compound  space group  system  method  remark  substitution energy [eV]
α-GeSe  -  oxygen atom occupying a selenium lattice site (O_Se), substitution level 1/16  rVV10  -  -1.45
triclinic Al2AsGa4Sb5  P1  indium atom occupying a gallium lattice site (In_Ga) (next to 4 Sb), substitution level 1/12  PBEsol  -  0.22
tetragonal AgCl6Cs2In  I4/mmm  sulfur atom occupying a chlorine lattice site (S_Cl), substitution level 1/18  PET-OMat-S (machine-learned potential)  -  2.80
monoclinic Mo3NbTi2  C2  hafnium atom occupying a molybdenum lattice site (Hf_Mo) (next to 6 Mo, 4 Nb and 4 Ti), substitution level 1/12  LDA  doubtful: it includes the strain energy of another functional's geometry  0.58
baddeleyite-type TiO2  P21/c  Lu substituting for Ti, 1 in 8  r2SCAN  doubtful  1.62
trigonal Ge5Se5SnTe  P3m1  bismuth atom occupying a tin lattice site (Bi_Sn), substitution level 1/4  PBEsol  doubtful  0.80
Ti6Ga2P  P-62m  Al substituting for Ga, 1 in 6  optB86b-vdW  doubtful: it includes the strain energy of another functional's geometry  0.53
high-pressure clinoenstatite (MgSiO3)  C2/c  Sb substituting for Si, 1 in 12  r2SCAN  -  6.94
tetragonal Ag2GeTe4Zn  I-42m  bismuth atom occupying a tellurium lattice site (Bi_Te), substitution level 1/16  HSE06  doubtful: it includes the strain energy of another functional's geometry  1.35
tetragonal Al4Co5Ge  P4/mmm  nickel atom occupying a cobalt lattice site (Ni_Co) (site 2 of 3), substitution level 1/20  PBEsol  -  -0.01
fergusonite NbO4Y  C2/c  silver atom occupying an yttrium lattice site (Ag_Y), substitution level 1/8  r2SCAN  -  12.30
Nb2Mo2S3Se5  P3m1  Ta substituting for Nb (site 2 of 2), 1 in 6  LDA  doubtful: it includes the strain energy of another functional's geometry  0.10